Computed values

## HCOOH* → HCO* + OH* on molybdenum(321) with a preadsorbed acac layer of 1.8 acac per nm², 1.67 nm² cell, acac: acetylacetonate
RPBE//rev-vdW-DF2 results
remark: the layer has a lower arrangement that the search missed; the clean surface's cell may differ in width
TS energy shift, covered minus clean surface, gas-referenced: 0.19 eV

## surface step RuCl2(CO)3* + Zn* → RuCl(CO)3* + ZnCl* on an Ru(0001) slab carrying 15.7 preadsorbed Zn atoms per nm², slab cell with a surface area of 1.59 nm²
optB88-vdW//rev-vdW-DF2 results
remark: the same calculation in rev-vdW-DF2 missed its lab check on clean surfaces' barriers; the clean surface's cell may differ in width; the clean surface's value is doubtful; it binds differently on the clean surface
TS energy shift, covered minus clean surface, gas-referenced: 3.09 eV

## reaction Rh(CH2CHCHCH2)(Cp)* + O* → Rh(CH2CHCCH2)(Cp)* + OH* on Rh(111) precovered with 10.2 O per nm², slab cell with a surface area of 1.57 nm²
r²SCAN+rVV10//rev-vdW-DF2 results
remark: the same calculation in rev-vdW-DF2 missed its lab check on clean surfaces' barriers; the barrier may be too high, as the path starts above the reactants' lowest state; the clean surface was searched harder than the layer; the slab's lower magnetic state isn't used; the clean surface's cell may differ in width; it binds differently on the clean surface
TS energy shift, covered minus clean surface, gas-referenced: 2.45 eV

## dissociation of adsorbed SiH3Cl into adsorbed SiH2Cl and H on the I-covered, Si-terminated TaSi2(10-12) surface (6.5 I nm⁻²), slab cell with a surface area of 1.53 nm²
r²SCAN+rVV10//rev-vdW-DF2 results
remark: the same calculation in rev-vdW-DF2 missed its lab check on clean surfaces' barriers; the barrier may be far too high, as the path may not begin at the reactant's lowest pose; the surface itself rearranges; the layer rearranges into a higher form than its reference, and a lower one may exist; the search may have missed a lower arrangement of the layer; getting through the layer probably has a higher barrier; it binds differently on the clean surface; the top lies below the separated reactants or products
TS energy shift, covered minus clean surface, gas-referenced: 1.60 eV